We ran PET-OMAD-S (machine-learned potential) on Pt2W (Immm) (under uniaxial strain of -2.25% in the [100] direction, other dimensions fixed) and found that its E(ε) − E(0) is 12.70 meV atom⁻¹ and its applied uniaxial stress (σ > 0 for tension) is -12.60 GPa.
When Rh3Si (P4/mmm) is calculated with HSE (remark: doubtful), the Hill shear modulus is 111.2 GPa, the VRH Young's modulus is 288.2 GPa, the elastic stiffness constant C11 is 421.3 GPa, the elastic stiffness constant C12 is 133.0 GPa, the elastic stiffness constant C13 is 164.2 GPa and the elastic stiffness constant C33 is 357.6 GPa.
When Zn2AgCu (Fm-3m) is calculated with N12, the lowest zone-center optical phonon frequency (negative if imaginary) is 115.6 cm-1.
When Sc2YAl2N5 (R3m) is calculated with HSE, the theoretical direct gap E_g,dir is 2.175 eV.